r2SCAN+rVV10 gives the reaction InCl(g) → InCl* (adsorption of a growth species) on clean InP(001)-2×4 with mixed dimers (periodic cell with a 2.77 nm² cross section) (remark: not checked against measurements) an adsorption energy (negative if bound) of -1.47 eV.